crystal; space group; case; measured; method; remark; result
Ge2SbGaTe5; P3m1; -1.5% biaxial strain in the (0001) plane; -; rev-vdW-DF2; -; volume 27.9 Å³ per atom
TiTaC₂; P4/mmm, No. 123; -; -; DFT-PBE; -; "density 9.761 g/cm³; mean distance to the nearest neighbour 2.205 Å; lattice constant a 3.123 Å; lattice constant c 4.409 Å; mean distance from the Ti site to its 6 nearest neighbours 2.207 Å"
Ni₄GeSi; P-6m2, No. 187; P = 3 GPa; -; DFT-PBE; -; change in volume -1.532 %
PtKS₆I; P312, No. 149; -0.75% isotropic strain within the (10-10) plane; -; MACE-MPA-0 (machine-learned potential); -; "energy relative to the unstrained cell 0.291 meV/atom; mean in-plane stress, positive in tension -0.203 GPa"
Al₃CuLa; I4mm, No. 107; -; -; revPBE; -; energy of formation -0.48 eV per atom
Zr₂HgCdS₆; R32, No. 155; +0.8% isotropic strain within the (0001) plane; -; DFT-PBEsol; -; "energy relative to the unstrained cell 1.228 meV/atom; mean in-plane stress, positive in tension 1.161 GPa"
ZnCdS₂; P3m1, No. 156; -; -; DFT-PBEsol; -; "density 4.570 g/cm³; mean distance to the nearest neighbour 2.391 Å; lattice constant a 3.940 Å; lattice constant c 13.08 Å; mean distance from the S site to its 4 nearest neighbours 2.429 Å"
TaMoS4; -; sheet, +4.5% biaxial strain in its plane; -; DFT-r2SCAN; -; work function 6.21 eV
AlPt₂Co; R3m, No. 160; -; -; PET-OMat-S (machine-learned potential); -; energy of formation -0.33 eV per atom
InTlHg₄Sr₂; R-3m, No. 166; uniaxially strained by -1.2% along [0001]; -; DFT-PBEsol; -; volume 26.0 Å³ per atom
PZT 50/50 (Pb₂ZrTiO₆); P4mm, No. 99; -; -; DFT-PBE; -; "density 7.529 g/cm³; mean distance to the nearest neighbour 2.042 Å; lattice constant a 5.660 Å; lattice constant c 4.471 Å; shortest distance from Pb to another atom 2.528 Å"
barium iron niobate (Ba₂FeNbO₆); P4/mmm, No. 123; -; -; DFT-PBEsol; -; "lattice constant a 3.991 Å; lattice constant c 8.242 Å; density 6.569 g/cm³; mean distance to the nearest neighbour 2.135 Å; shortest distance from Ba to its first shell of neighbours 2.752 Å; longest distance from Ba to its first shell of neighbours 2.989 Å"
Sb₄SeTe₅; Cm, No. 8; -; -; PET-MAD-S 1.6+D3(BJ) (machine-learned potential); without LO-TO splitting; top optical phonon 206 cm⁻¹
VCu₃SeS₃; R3m, No. 160; +0.75% isotropic strain within the (0001) plane; -; DFT-r2SCAN; -; "energy relative to the unstrained cell 0.414 meV/atom; mean in-plane stress, positive in tension 0.575 GPa"
Ag5CuSn2; Pm; -1% uniaxial strain along [010]; -; DFT-r2SCAN; -; "lattice constant a 7.922 Å; lattice constant b 4.636 Å; lattice constant c 7.935 Å; density 9.656 g/cm³; mean distance to the nearest neighbour 2.864 Å; shortest distance from Cu to its first shell of neighbours 2.812 Å"
Ga₂WB₂; Imm2, No. 44; -; -; MACE-MPA-0 (machine-learned potential); -; volume 12.5 Å³ per atom
Cd₂SbBr; P3m1, No. 156; P = 2 GPa; -; PBE+D3(BJ); -; volume 28.6 Å³ per atom
SnVS₃Se; P3m1, No. 156; -; -; PBE+D3(BJ); -; energy of formation -0.60 eV per atom
β-beryllium; -; -; Be (P63/mmc): bulk modulus 117 GPa (compressibility); DFT-PBEsol; -; bulk modulus 126 GPa
VInCd₂O₆; C2/m, No. 12; uniaxially strained by -2% along [001]; -; DFT-PBE; -; calculated band gap 1.27 eV
Fe2PtPdNi8; P2/m; +2% biaxial strain in the (001) plane; -; DFT-PBE; -; "density of states within about 0.4 eV of the Fermi level 1.115 states/eV per atom; spin polarisation near the Fermi level -59.68 %; largest spin moment on one atom 2.982 μB; energy relative to the unstrained cell 9.136 meV/atom; mean in-plane stress, positive in tension 6.259 GPa"
Zn₇S₅Se₂; I-4m2, No. 119; -; -; PET-MAD-S 1.6+D3(BJ) (machine-learned potential); -; lowest optical phonon at the zone centre (negative if imaginary) 48.59 cm⁻¹
Ga₅BAs₆; P3m1, No. 156; (10-10) in-plane biaxial strain of +3%, no out-of-plane cell relaxation; -; DFT-PBEsol; doubtful; energy relative to the unstrained cell 20.49 meV/atom
WS2; -; sheet, on the lattice of WSe2; -; DFT-HSE06; -; calculated smallest direct gap 1.755 eV
W₃Cr₂Ba₆O₁₈; R-3m, No. 166; -; -; PBE+U; -; largest spin moment on one atom 2.890 μB
Sn₂NF; Pmn2₁, No. 31; uniaxially strained by -1% along [100]; -; DFT (LDA); -; calculated band gap 0.00 eV
W₃Ti₂CN₄; P3m1, No. 156; -; -; PET-MAD-S 1.6 (machine-learned potential); -; "elastic constant C44 166.7 GPa; Poisson's ratio (Hill average) 0.229; longitudinal speed of sound in a polycrystal 6.605 km/s; transverse speed of sound in a polycrystal 3.918 km/s; elastic Debye temperature 598.9 K"
HfSnMoSe₆; P3m1, No. 156; -; -; DFT (LDA); -; density of states within about 0.2 eV of the Fermi level 0.252 states/eV per atom
Al₄SbAs₃; P-43m, No. 215; -; -; GFN1-xTB (tight binding); -; bulk modulus 68 GPa
Tl3BiF6; Fm-3m; -; -; DFT-PBE; -; volume 23.6 Å³ per atom
Ti₂CaBaO₆; I-42m, No. 121; constrained to the SrCaTi₂O₆ lattice; -; DFT-PBE; -; calculated band gap 2.16 eV
silver carbonate (Ag₂CO₃); P2₁/m, No. 11; uniaxially strained by -2.4% along [010]; -; DFT-PBEsol; -; mean electron mass 0.84 electron masses